gaseous NHiPr⁺ (singlet, rearranged, cation of: isopropylaminyl radical) was studied in ωB97X-D3(BJ), where its distance between the closest pair of carbon and hydrogen atoms equals 1.089 Å, its shortest C-C distance equals 1.483 Å, its distance between the closest pair of carbon and nitrogen atoms equals 1.290 Å and its distance between the closest pair of nitrogen and hydrogen atoms equals 1.014 Å. gaseous cyclo[CH2CH2CH2CH2CHCH] was studied in PBE0-D3(BJ), where its shortest carbon-hydrogen distance equals 1.090 Å, its max. C-H bond length equals 1.10 Å, its shortest C-C bond length equals 1.330 Å and its longest C-C bond length equals 1.52 Å. Within PBE0-D3(BJ), gaseous SiI3OCH(CH3)2 is found to have a shortest carbon-hydrogen distance of 1.090 Å, a max. C-H bond length of 1.10 Å, a C-C distance of 1.51 Å, a d(C-O) of 1.44 Å, a d(Si-O) of 1.61 Å and a shortest silicon-iodine distance of 2.420 Å. Within PBE0-D3(BJ), gaseous SiH3OCH(CH3)2 is found to have a shortest carbon-hydrogen distance of 1.090 Å, a max. C-H bond length of 1.10 Å, a C-C distance of 1.51 Å, a d(C-O) of 1.42 Å, a d(Si-O) of 1.64 Å and a shortest silicon-hydrogen distance of 1.480 Å. gaseous CH3C(CH3)NCCH was studied in PBE0-D3(BJ), where its shortest carbon-hydrogen distance equals 1.060 Å, its max. C-H bond length equals 1.09 Å, its shortest C-C bond length equals 1.210 Å, its longest C-C bond length equals 1.49 Å, its shortest carbon-nitrogen distance equals 1.280 Å and its max. C-N bond length equals 1.33 Å. Within PBE0-D3(BJ), gaseous SiI3N(C(CH3)(NCH(CH3)2))(CH(CH3)2) is found to have a shortest carbon-hydrogen distance of 1.080 Å, a max. C-H bond length of 1.09 Å, a shortest C-C bond length of 1.480 Å, a longest C-C bond length of 1.52 Å, a shortest carbon-nitrogen distance of 1.300 Å and a max. C-N bond length of 1.45 Å. gaseous tBu-amd⁺ (singlet, rearranged, cation of: the neutral radical of the N,N'-di-tert-butylacetamidinato ligand) was studied in ωB97X-D3(BJ), where its distance between the closest pair of carbon and hydrogen atoms equals 1.096 Å, its shortest C-C distance equals 1.491 Å and its distance between the closest pair of carbon and nitrogen atoms equals 1.241 Å. Within ωB97X-D3(BJ), gaseous OEt⁺ (singlet, rearranged, cation of: ethoxyl radical) is found to have a distance between the closest pair of carbon and hydrogen atoms of 1.088 Å, a C–C interatomic distance of 1.451 Å and a distance between the closest pair of carbon and oxygen atoms of 1.262 Å. Within PBE0-D3(BJ), gaseous CH3CH(CH3)OH is found to have a shortest carbon-hydrogen distance of 1.090 Å, a max. C-H bond length of 1.10 Å, a shortest C-C bond length of 1.510 Å, a longest C-C bond length of 1.52 Å, a d(C-O) of 1.42 Å and a d(O-H) of 0.96 Å. Within PBE0-D3(BJ), gaseous PhMe is found to have a shortest carbon-hydrogen distance of 1.080 Å, a max. C-H bond length of 1.09 Å, a shortest C-C bond length of 1.390 Å and a longest C-C bond length of 1.50 Å. Within PBE0-D3(BJ), gaseous cyclo[C(CH(CH3)2)CH2CH2C(CH3)CHCH] is found to have a shortest carbon-hydrogen distance of 1.080 Å, a max. C-H bond length of 1.10 Å, a shortest C-C bond length of 1.340 Å and a longest C-C bond length of 1.53 Å.